crystal	space group	system	theory	magnetization M [μB per atom]
FePdNi₄ (100) surface	C2/m, monoclinic	15.1 Å thin film	PBEsol	0.96